formula & symmetry & functional & result \\
\hline
CsRb(NO3)2 & C2/c & r2SCAN + SOC & valence-band spin splitting 0.00 meV; valence-band spin-splitting coefficient α 0.00 eV Å; conduction-band spin splitting 0.00 meV; conduction band spin splitting parameter αc 0.00 eV Å \\
CsLiHfF6 & P-31c & r2SCAN + SOC & valence-band spin splitting 0.00 meV; valence-band spin-splitting coefficient α 0.00 eV Å; conduction-band spin splitting 0.00 meV; conduction band spin splitting parameter αc 0.00 eV Å \\
C19H17BrO2 & P21 & r2SCAN + SOC & valence-band spin splitting 1 meV; conduction-band spin splitting 0.00 meV \\
K2MgRuH6 & P-3m1 & r2SCAN + SOC & valence-band spin splitting 0.00 meV; valence-band spin-splitting coefficient α 0.00 eV Å; conduction-band spin splitting 0.00 meV; conduction band spin splitting parameter αc 0.00 eV Å \\
Sr6As2PCl3 & C2/m & r2SCAN + SOC & valence-band spin splitting 0.00 meV; valence-band spin-splitting coefficient α 0.00 eV Å; conduction-band spin splitting 0.00 meV; conduction band spin splitting parameter αc 0.00 eV Å \\
CsScP2Se3S4 & C2 & r2SCAN + SOC & valence-band spin splitting 11 meV; valence-band spin-splitting coefficient α 0.15 eV Å; conduction-band spin splitting 0.00 meV; conduction band spin splitting parameter αc 0.14 eV Å \\
Li2U4W4O25 & C2/c & r2SCAN + SOC & valence-band spin splitting 0.00 meV; valence-band spin-splitting coefficient α 0.00 eV Å; conduction-band spin splitting 0.00 meV; conduction band spin splitting parameter αc 0.00 eV Å \\
Cu4SnP10 & R3m & r2SCAN + SOC & valence-band spin splitting 0.00 meV; conduction-band spin splitting 0.00 meV; conduction band spin splitting parameter αc 0.11 eV Å \\
K3SeF7 & P4/mbm & r2SCAN + SOC & valence-band spin splitting 0.00 meV; valence-band spin-splitting coefficient α 0.00 eV Å; conduction-band spin splitting 0.00 meV; conduction band spin splitting parameter αc 0.00 eV Å \\
K(H3PO4)(H2PO4) & P21/c & r2SCAN + SOC & valence-band spin splitting 0.00 meV; valence-band spin-splitting coefficient α 0.00 eV Å; conduction-band spin splitting 0.00 meV; conduction band spin splitting parameter αc 0.00 eV Å \\
K2CuSbCl6 & P1 & r2SCAN + SOC & valence-band spin splitting 40 meV; conduction-band spin splitting 22 meV; conduction band spin splitting parameter αc 0.25 eV Å \\
CsCu5Se3 & Pmma & r2SCAN + SOC & valence-band spin splitting 0.00 meV; valence-band spin-splitting coefficient α 0.00 eV Å; conduction-band spin splitting 0.00 meV; conduction band spin splitting parameter αc 0.00 eV Å \\
CaY2ZrO6 & R3 & r2SCAN + SOC & valence-band spin splitting 6 meV; conduction-band spin splitting 0.00 meV \\
C7H8ClNO6 & P-1 & r2SCAN + SOC & valence-band spin splitting 0.00 meV; valence-band spin-splitting coefficient α 0.00 eV Å; conduction-band spin splitting 0.00 meV; conduction band spin splitting parameter αc 0.00 eV Å \\
SrBi3O4Cl3 & I4mm & r2SCAN + SOC & valence-band spin splitting 0.00 meV; conduction-band spin splitting 0.00 meV; conduction band spin splitting parameter αc 0.06 eV Å \\
Na5YMo4O16 & I41/a & r2SCAN + SOC & valence-band spin splitting 0.00 meV; valence-band spin-splitting coefficient α 0.00 eV Å; conduction-band spin splitting 0.00 meV; conduction band spin splitting parameter αc 0.00 eV Å \\
CaSc2HfO6 & R3 & r2SCAN + SOC & valence-band spin splitting 3 meV; valence-band spin-splitting coefficient α 0.06 eV Å; conduction-band spin splitting 39 meV \\
LiScNiSi & F-43m & r2SCAN + SOC & valence-band spin splitting 8 meV; conduction-band spin splitting 0.00 meV \\
NaAcOSe & P4/nmm & r2SCAN + SOC & valence-band spin splitting 0.00 meV; valence-band spin-splitting coefficient α 0.00 eV Å; conduction-band spin splitting 0.00 meV; conduction band spin splitting parameter αc 0.00 eV Å \\
FrTl3Br4 & Cmmm & r2SCAN + SOC & valence-band spin splitting 0.00 meV; valence-band spin-splitting coefficient α 0.00 eV Å; conduction-band spin splitting 0.00 meV; conduction band spin splitting parameter αc 0.00 eV Å \\
SrCI & C2/m & r2SCAN + SOC & valence-band spin splitting 0.00 meV; valence-band spin-splitting coefficient α 0.00 eV Å; conduction-band spin splitting 0.00 meV; conduction band spin splitting parameter αc 0.00 eV Å \\
CuScOS & R-3m & r2SCAN + SOC & valence-band spin splitting 0.00 meV; valence-band spin-splitting coefficient α 0.00 eV Å; conduction-band spin splitting 0.00 meV; conduction band spin splitting parameter αc 0.00 eV Å \\
Hg(AsF6)Cl & C2 & r2SCAN + SOC & valence-band spin splitting 7 meV; conduction-band spin splitting 4 meV; conduction band spin splitting parameter αc 0.25 eV Å \\
K2SCl4 & I4/mmm & r2SCAN + SOC & valence-band spin splitting 0.00 meV; valence-band spin-splitting coefficient α 0.00 eV Å; conduction-band spin splitting 0.00 meV; conduction band spin splitting parameter αc 0.00 eV Å \\
PdSiSeS2 & C2/m & r2SCAN + SOC & valence-band spin splitting 0.00 meV; valence-band spin-splitting coefficient α 0.00 eV Å; conduction-band spin splitting 0.00 meV; conduction band spin splitting parameter αc 0.00 eV Å \\
Rb2U3O8(TeO3)2 & P-1 & r2SCAN + SOC & valence-band spin splitting 0.00 meV; valence-band spin-splitting coefficient α 0.00 eV Å; conduction-band spin splitting 0.00 meV; conduction band spin splitting parameter αc 0.00 eV Å \\
TlPF6 & R-3 & r2SCAN + SOC & valence-band spin splitting 0.00 meV; valence-band spin-splitting coefficient α 0.00 eV Å; conduction-band spin splitting 0.00 meV; conduction band spin splitting parameter αc 0.00 eV Å \\
Rb4AuBrCl2 & I4/mmm & r2SCAN + SOC & valence-band spin splitting 0.00 meV; valence-band spin-splitting coefficient α 0.00 eV Å; conduction-band spin splitting 0.00 meV; conduction band spin splitting parameter αc 0.00 eV Å \\
C20H22CdN8O6 & P-1 & r2SCAN + SOC & valence-band spin splitting 0.00 meV; valence-band spin-splitting coefficient α 0.00 eV Å; conduction-band spin splitting 0.00 meV; conduction band spin splitting parameter αc 0.00 eV Å \\
K2CdZn2S4 & C2/m & r2SCAN + SOC & valence-band spin splitting 0.00 meV; valence-band spin-splitting coefficient α 0.00 eV Å; conduction-band spin splitting 0.00 meV; conduction band spin splitting parameter αc 0.00 eV Å \\
Ba5Cd2Sb4O2 & C2/m & r2SCAN + SOC & valence-band spin splitting 0.00 meV; valence-band spin-splitting coefficient α 0.00 eV Å; conduction-band spin splitting 0.00 meV; conduction band spin splitting parameter αc 0.00 eV Å \\
Li4NCl & R-3m & r2SCAN + SOC & valence-band spin splitting 0.00 meV; valence-band spin-splitting coefficient α 0.00 eV Å; conduction-band spin splitting 0.00 meV; conduction band spin splitting parameter αc 0.00 eV Å \\